DFT results

- Sc2AlBN4 (Cm): GGA-PBEsol cell volume per atom 11.0 A^3/atom
- KFe2F7 (Cmmm): PBE+U cell volume per atom 13.2 A^3/atom
- NaAgGeO3 (Pmm2): vdW-DF calculated band gap 0.59 eV
- HfGeO4 (Cmmm): PBEsol0 calculated lowest direct bandgap 4.010 eV
- AuAg3In2 (P-6m2), +3.6% biaxial strain in the (0001) plane: GGA-PBEsol ε⊥ (normal to the (0001) plane) -1.812 %
- BaPbHf2O6 (P4/mmm), -3% biaxial strain in the (001) plane: MACE-MPA-0 (machine-learned potential) (remark: without LO-TO splitting) ω_max(Γ) 679 1/cm
- Mo2CuNiAl8 (P4/mmm): GGA-PBEsol length of lattice vector a 6.105 Å, c-axis lattice parameter 5.525 Å, density ρ 4.274 g/cm^3, average distance from each atom to its closest neighbor 2.540 Å
- Ge2Sb2Te5 (Cm), +1.2% biaxial strain in the (100) plane: r²SCAN length of lattice vector a 13.68 Å, b-axis lattice constant 6.156 Å, c-axis lattice parameter 9.705 Å, density ρ 5.848 g/cm^3, average distance from each atom to its closest neighbor 2.813 Å, minimum first-shell distance around Te 2.702 Å; vs expt.: unstrained Ge2Sb2Te5 (phase not stated): density 6.15 g/cm³ (approximate)